RPBE//r2SCAN+rVV10 predicts that the reaction O(surface) + 2 HBr(g) → 2 Br(surface) + H2O(g) on initially bare (110)-oriented rutile SnO2 after replacement of 1.6 × 10¹⁴ O atoms/cm² with 2 Br per atom removed (simulation cell with a 1.29 nm² cross-section parallel to the surface) (remark: not checked against measurements; sensitive to the slab's thickness) has an integral reaction energy at this coverage, averaged from zero coverage of -1.54 eV and a ΔE_r averaged over the coverage interval starting at 0.8 nm⁻² and ending at this coverage of -1.55 eV.
r2SCAN+rVV10 gives the reaction Cl(g) → Cl(surface) on Cl adsorbed on clean In0.5Ga0.5As(110), coverage 11.0 nm⁻² (simulation cell with a 1.46 nm² cross-section parallel to the surface) (remark: this method missed its lab check on metals; a rebuilt layer, which a real surface needn't reach; the alloy is an ordered stand-in) an integral reaction energy at this coverage, averaged from zero coverage of -3.03 eV.
r2SCAN+rVV10 gives the reaction S(g) → S(surface) on initially bare Nb(110), after adsorbing 19.6 S per nm² (0.92 nm² cell) (remark: this method missed its lab check; a rebuilt layer, which a real surface needn't reach) an integral reaction energy at this coverage, averaged from zero coverage of -5.75 eV.
r2SCAN+rVV10 gives the reaction NH3(g) → N(surface) + 3/2 H2(g) on initially bare Ir(100), after adsorbing 3.4 N per nm² (1.18 nm² cell) (remark: this method missed its lab check; a rebuilt layer, which a real surface needn't reach) an integral reaction energy at this coverage, averaged from zero coverage of 0.61 eV.
rev-vdW-DF2//r2SCAN+rVV10 gives the reaction HCl(g) → Cl(surface) + 1/2 H2(g) on Rh(100) slab, initially bare, with Cl surface coverage of 10.5 atoms per square nanometre (simulation cell with a 1.15 nm² cross-section parallel to the surface) (remark: r2SCAN+rVV10 missed its lab check; r2SCAN+rVV10's magnetism here may be an artefact) an integral reaction energy at this coverage, averaged from zero coverage of -0.89 eV.
HSE06//r2SCAN+rVV10 gives the reaction HF(g) → HF(surface, split or whole) on H-terminated 4H-SiC(0001) (one H per top Si atom) after adsorption of 6.1 HF per nm² (simulation cell with a 0.98 nm² cross-section parallel to the surface) (remark: r2SCAN+rVV10 missed its lab check on metals; a rebuilt layer, which a real surface needn't reach; on the hexagonally stacked one of this polytype's two terraces) an integral reaction energy at this coverage, averaged from zero coverage of -0.90 eV and a ΔE_r averaged over the coverage interval starting at 4.1 nm⁻² and ending at this coverage of -0.94 eV.
rev-vdW-DF2//r2SCAN+rVV10 predicts that the reaction HBr(g) → HBr(surface, split or whole) on (010) surface of α-MoO3 with 3.1 HBr per nm² adsorbed on the clean surface (simulation cell with a 1.29 nm² cross-section parallel to the surface) (remark: not checked against measurements; a rebuilt layer, which a real surface needn't reach; the slab may be too thin) has an integral reaction energy at this coverage, averaged from zero coverage of -0.36 eV and a ΔE_r averaged over the coverage interval starting at 1.5 nm⁻² and ending at this coverage of -0.55 eV.
RPBE//r2SCAN+rVV10 predicts that the reaction 1/2 O2(g) → O(surface) on Ta(110) slab, initially bare, with O surface coverage of 26.1 atoms per square nanometre (simulation cell with a 0.92 nm² cross-section parallel to the surface) (remark: r2SCAN+rVV10 missed its lab check; a rebuilt layer, which a real surface needn't reach) has an integral reaction energy at this coverage, averaged from zero coverage of -3.90 eV and a ΔE_r averaged over the coverage interval starting at 19.6 nm⁻² and ending at this coverage of -3.60 eV.
RPBE//r2SCAN+rVV10 gives the reaction H2O(g) → O(surface) + H2(g) on Ge(100)-(2×1), with one H on each dimer atom, after adsorbing 12.5 O per nm² (1.28 nm² cell) (remark: r2SCAN+rVV10 missed its lab check on metals; a rebuilt layer, which a real surface needn't reach) an integral reaction energy at this coverage, averaged from zero coverage of 0.01 eV.
RPBE//r2SCAN+rVV10 predicts that the reaction O(g) → O(surface) on Ag(111) slab, initially bare, with O surface coverage of 10.4 atoms per square nanometre (simulation cell with a 0.86 nm² cross-section parallel to the surface) (remark: r2SCAN+rVV10 missed its lab check; a rebuilt layer, which a real surface needn't reach) has an integral reaction energy at this coverage, averaged from zero coverage of -2.94 eV.
r2SCAN+rVV10 gives the reaction 1/2 N2(g) → N(surface) on N-covered (7.7 per nm²) rearranged C54-TiSi2(001), starting from the bare surface (simulation cell with a 1.57 nm² cross-section parallel to the surface) (remark: not checked against measurements; a rebuilt layer, which a real surface needn't reach) an integral reaction energy at this coverage, averaged from zero coverage of -1.65 eV and a ΔE_r averaged over the coverage interval starting at 5.1 nm⁻² and ending at this coverage of -1.58 eV.
rev-vdW-DF2//r2SCAN+rVV10 gives the reaction O(surface) + H2S(g) → S(surface) + H2O(g) on initially bare MgO(100), after replacing 0.7 O per nm² by S (1.41 nm² cell) (remark: not checked against measurements) an integral reaction energy at this coverage, averaged from zero coverage of 0.29 eV.
rev-vdW-DF2//r2SCAN+rVV10 predicts that the reaction 1/2 H2(g) → H(surface) on Si0.5Ge0.5(100) p(2×2) buckled-dimer surface with 6.5 H atoms nm⁻² adsorbed on the initially clean surface (simulation cell with a 1.23 nm² cross-section parallel to the surface) (remark: r2SCAN+rVV10 missed its lab check on metals; one random arrangement of the alloy) has an integral reaction energy at this coverage, averaged from zero coverage of -0.67 eV and a ΔE_r averaged over the coverage interval starting at 4.9 nm⁻² and ending at this coverage of -0.71 eV.
rev-vdW-DF2//r2SCAN+rVV10 gives the reaction HF(g) → F(surface) + 1/2 H2(g) on F adsorbed on clean GaAs(110), coverage 4.4 nm⁻² (simulation cell with a 1.35 nm² cross-section parallel to the surface) (remark: r2SCAN+rVV10 missed its lab check on metals; a rebuilt layer, which a real surface needn't reach) an integral reaction energy at this coverage, averaged from zero coverage of -0.62 eV.
RPBE//r2SCAN+rVV10 predicts that the reaction O(surface) + 2 HCl(g) → 2 Cl(surface) + H2O(g) on Cl-substituted α-quartz SiO2(0001) (7.0 O nm⁻² removed from the clean siloxane surface, 2 Cl added per O removed) (simulation cell with a 1.44 nm² cross-section parallel to the surface) (remark: not checked against measurements; a rebuilt layer, which a real surface needn't reach) has an integral reaction energy at this coverage, averaged from zero coverage of 0.23 eV and a ΔE_r averaged over the coverage interval starting at 4.9 nm⁻² and ending at this coverage of 1.04 eV.
RPBE//r2SCAN+rVV10 predicts that the reaction HCl(g) → Cl(surface) + 1/2 H2(g) on rearranged bare β-Si3N4(0001) after chlorine adsorption to a coverage of 12.0 nm⁻² (simulation cell with a 1.50 nm² cross-section parallel to the surface) (remark: not checked against measurements; a rebuilt layer, which a real surface needn't reach; its edge-sharing tetrahedra may be unusually reactive) has an integral reaction energy at this coverage, averaged from zero coverage of -0.29 eV.